Computed values

At the hybrid DFT (HSE06) level, Cd₂In₂O₅ (11-20) (R3m, rhombohedral) (7.1 Å film) shows a mean distance to the nearest neighbour of 2.099 Å, a distance between the film's outermost nuclei of 5.808 Å and a shortest distance between two atoms of 2.032 Å. At the DFT (PBEsol) level, Cr₅MnRh₆ (010) (Cmmm, orthorhombic) (16.9 Å film) (remark: not the ground state; doubtful) shows a mean distance to the nearest neighbour of 2.564 Å, a distance between the film's outermost nuclei of 15.14 Å and a shortest distance between two atoms of 2.501 Å. At the DFT (r2SCAN) level, Mg₂NiAg (110) (Fm-3m, cubic) (4.5 Å film) shows a mean distance to the nearest neighbour of 2.620 Å, a distance between the film's outermost nuclei of 2.622 Å and a shortest distance between two atoms of 2.583 Å. At the DFT (PBEsol) level, RhNiCu₂ (100) (I-4m2, tetragonal) (3.6 Å film) shows a mean distance to the nearest neighbour of 2.416 Å, a distance between the film's outermost nuclei of 2.195 Å and a shortest distance between two atoms of 2.366 Å. According to DFT (r2SCAN), YPt₃P (100) (I4mm, tetragonal) (5.9 Å film) has a mean distance to the nearest neighbour of 2.416 Å, a distance between the film's outermost nuclei of 4.205 Å and a shortest distance between two atoms of 2.249 Å. According to DFT (r2SCAN), NiCu₄Al₅ (101) (P4/mmm, tetragonal) (8.7 Å film) has a mean distance to the nearest neighbour of 2.486 Å, a distance between the film's outermost nuclei of 7.785 Å and a shortest distance between two atoms of 2.430 Å. At the DFT (PBEsol) level, a (100)-cut slab of Al₂BP₃ (about 7 Å thick (on the ordered crystal's own axes), with As for the outermost P) shows a mean distance to the nearest neighbour of 2.102 Å, a height between the outermost atoms of 6.194 Å and a distance from a replaced site to the nearest atom of the rest of the film of 2.025 Å. According to hybrid DFT (HSE06), Na₄GaI₅ (100) (C2/m, monoclinic) (13.1 Å film) has a mean distance to the nearest neighbour of 3.058 Å, a distance between the film's outermost nuclei of 11.98 Å and a shortest distance between two atoms of 2.927 Å. According to hybrid DFT (HSE06), the (11-20) surface of CsYMnBr6 (P312) (10.5 Å film) has a mean distance to the nearest neighbour of 2.753 Å, a distance between the film's outermost nuclei of 10.85 Å and a shortest distance between two atoms of 2.450 Å. At the DFT (r2SCAN) level, Co₂PdNi₂ (10-11) (R-3m, rhombohedral) (4.4 Å film) shows a mean distance to the nearest neighbour of 2.386 Å, a distance between the film's outermost nuclei of 3.530 Å and a shortest distance between two atoms of 2.328 Å. At the DFT (r2SCAN) level, Y₂PdCuAl₄ (010) (Amm2, orthorhombic) (10.6 Å film) shows a mean distance to the nearest neighbour of 2.631 Å, a distance between the film's outermost nuclei of 8.556 Å and a shortest distance between two atoms of 2.502 Å. According to DFT (r2SCAN), Pt₂Cu (0001) (P6₃/mmc, hexagonal) (19.7 Å film) has a mean distance to the nearest neighbour of 2.633 Å, a distance between the film's outermost nuclei of 17.53 Å and a shortest distance between two atoms of 2.627 Å. According to DFT (r2SCAN), the (100) surface of VCr7 (I4/mmm) (6.0 Å film) has a mean distance to the nearest neighbour of 2.399 Å, a distance between the film's outermost nuclei of 4.093 Å and a shortest distance between two atoms of 2.364 Å. According to DFT (r2SCAN), IrPdZnSn (100) (I-4m2, tetragonal) (12.4 Å film) has a mean distance to the nearest neighbour of 2.657 Å, a distance between the film's outermost nuclei of 11.00 Å and a shortest distance between two atoms of 2.551 Å. According to hybrid DFT (HSE06), ordered Sr₀.₈Ca₀.₂Te (110) (I4/mmm, tetragonal) (6.6 Å film) has a mean distance to the nearest neighbour of 3.246 Å, a distance between the film's outermost nuclei of 3.532 Å and a shortest distance between two atoms of 3.112 Å. According to DFT (PBEsol), the (10-10) surface of RuCoCu (P-3m1) (4.5 Å film) has a mean distance to the nearest neighbour of 2.390 Å, a distance between the film's outermost nuclei of 3.385 Å and a shortest distance between two atoms of 2.298 Å. According to DFT (PBEsol), a (11-20)-cut slab of ordered Mg₀.₂₅Cd₀.₅Hg₀.₂₅Te (about 9 Å thick, with Se for the outermost Te) has a mean distance to the nearest neighbour of 2.642 Å, a height between the outermost atoms of 6.928 Å and a distance from a replaced site to the nearest atom of the rest of the film of 2.530 Å. According to DFT (r2SCAN), ThCr2Si2-type BaRu₂As₂ (101) (I4/mmm, tetragonal) (3.9 Å film) has a mean distance to the nearest neighbour of 2.586 Å, a distance between the film's outermost nuclei of 2.831 Å and a shortest distance between two atoms of 2.344 Å. According to DFT (r2SCAN), Ti₆MnP₂ (10-10) (P-62m, hexagonal) (17.6 Å film) (remark: doubtful) has a mean distance to the nearest neighbour of 2.483 Å, a distance between the film's outermost nuclei of 16.24 Å and a shortest distance between two atoms of 2.338 Å. According to DFT (r2SCAN), TiVSn (001) (I4/mmm, tetragonal) (7.1 Å film) has a mean distance to the nearest neighbour of 2.724 Å, a distance between the film's outermost nuclei of 4.312 Å and a shortest distance between two atoms of 2.720 Å. According to hybrid DFT (HSE06), ZnInNO (010) (Pmc2₁, orthorhombic) (17.4 Å film) has a mean distance to the nearest neighbour of 1.997 Å, a distance between the film's outermost nuclei of 15.95 Å and a shortest distance between two atoms of 1.861 Å. According to DFT (r2SCAN), the (10-10) surface of MgYNi2Si2 (P-3m1) (7.0 Å film) has a mean distance to the nearest neighbour of 2.417 Å, a distance between the film's outermost nuclei of 5.660 Å and a shortest distance between two atoms of 2.198 Å. According to DFT (r2SCAN), BaRhPd₂Ga₄ (11-20) (R-3m, rhombohedral) (6.4 Å film) has a mean distance to the nearest neighbour of 2.636 Å, a distance between the film's outermost nuclei of 4.638 Å and a shortest distance between two atoms of 2.464 Å. At the DFT (r2SCAN) level, Sc₄Co₂Cu (10-11) (R-3m, rhombohedral) (11.2 Å film) shows a mean distance to the nearest neighbour of 2.553 Å, a distance between the film's outermost nuclei of 10.31 Å and a shortest distance between two atoms of 2.401 Å. According to DFT (r2SCAN), LaY₂ScIn₄ (11-20) (R-3m, rhombohedral) (13.1 Å film) has a mean distance to the nearest neighbour of 3.180 Å, a distance between the film's outermost nuclei of 11.37 Å and a shortest distance between two atoms of 3.110 Å. At the DFT (PBEsol) level, a (110)-cut slab of ScAuAgGa (about 9 Å thick, with Cu for the outermost Ag) shows a mean distance to the nearest neighbour of 2.605 Å, a height between the outermost atoms of 7.799 Å and a distance from a replaced site to the nearest atom of the rest of the film of 2.489 Å. According to DFT (r2SCAN), the (100) surface of Ag2CuSnSe4 (I-4) (8.8 Å film) has a mean distance to the nearest neighbour of 2.468 Å, a distance between the film's outermost nuclei of 9.225 Å and a shortest distance between two atoms of 2.370 Å. At the hybrid DFT (HSE06) level, the (110) surface of K3NbSe2Te2 (Fmm2) (12.1 Å film) shows a mean distance to the nearest neighbour of 2.794 Å, a distance between the film's outermost nuclei of 11.04 Å and a shortest distance between two atoms of 2.353 Å. According to DFT (r2SCAN), the (100) surface of Ti2Co2Al (P4/mbm) (6.8 Å film) has a mean distance to the nearest neighbour of 2.434 Å, a distance between the film's outermost nuclei of 5.415 Å and a shortest distance between two atoms of 2.343 Å. According to DFT (PBEsol), Ni₇Cu₂ (11-20) (P-31m, trigonal) (6.4 Å film) has a mean distance to the nearest neighbour of 2.384 Å, a distance between the film's outermost nuclei of 5.366 Å and a shortest distance between two atoms of 2.355 Å. At the DFT (r2SCAN) level, Ta₅Mo₂ (101) (I4/mmm, tetragonal) (9.6 Å film) shows a mean distance to the nearest neighbour of 2.716 Å, a distance between the film's outermost nuclei of 8.698 Å and a shortest distance between two atoms of 2.616 Å. According to DFT (r2SCAN), the (100) surface of LaSe₂ (lanthanum diselenide) (Immm, orthorhombic) (4.3 Å film) has a mean distance to the nearest neighbour of 2.670 Å, a distance between the film's outermost nuclei of 2.648 Å and a shortest distance between two atoms of 2.388 Å.